DFT results

When MgRh2ZnGa2 (P-3m1) is calculated with HSE06, the density of states within about 0.2 eV of the Fermi level is 0.324 states/eV per atom.
We ran r2SCAN on Mo2Ru4AgAl (R-3m) (-1.2% [0001] uniaxial strain) and found that its density of states within about 0.2 eV of the Fermi level is 0.308 states/eV per atom, its energy relative to the unstrained cell is 2.033 meV/atom and its uniaxial stress, positive in tension is -3.817 GPa.
We ran HSE06 on L10 AuCu (-1% [110] uniaxial strain) and found that its density of states within about 0.2 eV of the Fermi level is 0.205 states/eV per atom, its mean Fermi velocity is 12.21 10⁵ m/s, its energy relative to the unstrained cell is 0.614 meV/atom and its uniaxial stress, positive in tension is -0.650 GPa.
We ran rev-vdW-DF2 on Hf3In2Al (P4/mmm) and found that its density of states within about 0.2 eV of the Fermi level is 0.690 states/eV per atom.